DFT results

At the HSE06-D3(BJ)//r2SCAN+rVV10 with a ωB97M-V cluster correction level, the etch step (*O)3Si(CH3) + H2O(g) → (*O)2Si(CH3)(OH) + *OH (H2O breaking the Si-O back bond) on amorphous SiO2 with 4.1 Si-CH3 per nm² (at the Si that starts bonded to O at 1.61, O at 1.64, O at 1.66 and C at 1.84 Å, whose 1.66 Å bond breaks, 1.45 nm² cell) (remark: not checked against measurements; may include the release of crowding strain; one patch of a glass that a learned potential made; one site of one small amorphous model) shows an energy of reaction (infinitely separated reactants to product) of -1.04 eV. According to r²SCAN, RuAl (space group Pm-3m) (in compression along [111], other stresses relaxed) (remark: past the first instability in r2SCAN) has a [1-10] lateral strain at a longitudinal compressive strain of 12% of 3.0 %, a [1-10] lateral strain at a longitudinal compressive strain of 14% of 3.6 %, a [1-10] lateral strain at a longitudinal compressive strain of 16% of 4.3 %, a [1-10] lateral strain at a longitudinal compressive strain of 18% of 5.0 %, a [1-10] lateral strain at a longitudinal compressive strain of 20% of 5.9 % and a [1-10] lateral strain at a longitudinal compressive strain of 22% of 6.7 %. According to LAK on r2SCAN geometries, an O atom (neighbours Ga at 1.82 Å (which has 3 O), Ga at 1.93 Å (5 O), Ga at 1.96 Å (6 O); 3.02 Å from the defect) at an O vacancy (charge +1; the missing O was bonded to 2 Ga; nearest metals Ga at 1.8 Å, Ga at 1.9 Å, Ga at 2.6 Å, Ga at 3.6 Å and Ga at 3.6 Å) in Ga2O3 in the amorphous state (remark: not checked against measurements; a learned potential made the glass; the structure isn't a minimum in HSE06; this form is never the stable one in HSE06) has a contact hyperfine parameter for O-17 of -40.9 MHz, a ¹⁷O hyperfine coupling Axx (smallest-magnitude principal value) of -20.4 MHz, an oxygen-17 principal hyperfine parameter A of intermediate magnitude of -21.2 MHz and a largest-magnitude ¹⁷O A-tensor principal component of -81.0 MHz. At the r2SCAN with semicore states level, an O atom (bonded to 1 In, 1 Ga and 1 Zn at 1.88 to 2.22 Å) in a-InGaZnO4 at a low density of 5.24 g/cm³ (quenched sample no. 1, free of defects) (remark: such values missed their lab check; a learned potential made the glass; the sign means little, as η is near 1) shows a NQCC C_Q for ¹⁷O of -5.34 MHz.